Calculated properties

NaCl-type caesium iodide, (001)-oriented surface, slab thickness = 7.6 Å
functional: r²SCAN
EA: 1.00 eV
experimental value: CsI (Pm-3m): electron affinity = 0.1 eV

Pb2SSe in R-3m, No. 166, (11-20)-oriented surface, slab thickness = 6.5 Å
functional: GGA-PBE
E_vac − E_F: 4.36 eV

MnS in I-4m2, Ga substituting for Mn, 1 in 16
functional: r²SCAN
a: 3.930 Å
unit-cell parameter c: 5.506 Å
average distance from the impurity site to the 4 nearest atoms: 2.383 Å
atomic volume change ΔΩ/Ω_0: -0.156 %

CaMgSe8Sn2Zn2 in C2, No. 5
functional: PET-MAD-S 1.6 (machine-learned potential)
formation energy per atom: -0.89 eV per atom

CaO6Si2Zn clinopyroxene
functional: GGA-PBEsol
formation energy per atom: -2.71 eV per atom

BaPt2S3 in P4_12_12, No. 92
functional: GGA-PBE
formation energy per atom: -0.99 eV per atom

GaSb (gallium(III) antimonide) in P3m1, No. 156, neutral point defect Ga_Sb, antimony-rich, 36 atoms/cell
functional: GGA-PBEsol
remark: doubtful
energy of formation: 1.09 eV

Cd3SSeTe in Imm2, No. 44, (010)-oriented surface, slab thickness = 11.1 Å
functional: GGA-PBE
VBM depth below vacuum: 5.40 eV

HfNF in Pmn21
functional: GGA-PBE
bulk modulus: 127 GPa

zinc-blende GaP in F-43m, (110) surface, 3.9 Å film
functional: GGA-PBE
EA: 3.70 eV
experimental value: electron affinity = 3.45 eV (single crystal, (110) face, cleaved surface, approximate preliminary value, photoemission)

zinc-blende SiSn, (110)-oriented surface, 10.7 Å layer with hydrogen surface passivation
functional: PBE+D2
EA: 3.62 eV

Hf2N6Nb3Ti in P3m1, No. 156, point defect O_N (site 6 of 6), x_O = 16.7%
functional: GGA-PBE
average DOS within approximately ±0.4 eV of the Fermi level: 0.359 states/eV per atom

Cd2Te3Zn in P3m1, No. 156, (11-20)-oriented surface, slab thickness = 9.1 Å
functional: GGA-PBE
EA: 3.84 eV

Al3GaNb2Sb4Sc2 in Cm, No. 8
functional: GGA-PBE
remark: doubtful: it includes the strain energy of another functional's geometry
formation energy per atom: -0.24 eV per atom

Cd3S2Se3TeZn3 in P31m, No. 157, (10-10)-oriented surface, slab thickness = 6.3 Å
functional: PET-OMAD-S (machine-learned potential)
surface energy γ: 0.34 J m-2

PbSb2Te4, freestanding sheet
functional: GGA-PBEsol
EA: 4.33 eV

β-disilver selenide
functional: r²SCAN
remark: doubtful: it includes the strain energy of another functional's geometry
formation energy per atom: -0.13 eV per atom
experimental value: formation enthalpy = -9 kcal/mol (298 K)

B1 lutetium(III) nitride, (001)-oriented surface, slab thickness = 11.8 Å
functional: PBE+rVV10L
VBM depth below vacuum: 3.42 eV

ZnSiN2 (zinc silicon nitride) in P3m1, No. 156, (11-20)-oriented surface, slab thickness = 9.2 Å
functional: HSE06@PBE
VBM depth below vacuum: 6.16 eV

MoNb2W2 in C2/m, No. 12
functional: LDA
a: 13.03 Å
unit-cell parameter b: 4.475 Å
unit-cell parameter c: 2.745 Å
crystal density: 13.61 g/cc
⟨d_NN⟩: 2.692 Å
conventional-cell β: 97.94 degrees

CaP2Pd2 in I4/mmm, No. 139, (100)-oriented surface, slab thickness = 8.2 Å
functional: GGA-PBE
remark: doubtful: it includes the strain energy of another functional's geometry
surface energy γ: 1.00 J m-2

AlNbO4 in Pbcn, (010) surface, 5.6 Å film
functional: revPBE
EA: 3.39 eV

HfN3Ti2 in P2/m, No. 10, point defect O_N (site 4 of 4), site fraction 1/12
functional: GGA-PBE
a: 5.351 Å
unit-cell parameter b: 3.095 Å
unit-cell parameter c: 7.556 Å
average distance from the impurity site to the 6 nearest atoms: 2.250 Å
atomic volume change ΔΩ/Ω_0: 0.295 %

AsGaInN in P3m1, No. 156, (11-20)-oriented surface, slab thickness = 7.4 Å
functional: GGA-PBE
VBM depth below vacuum: 4.69 eV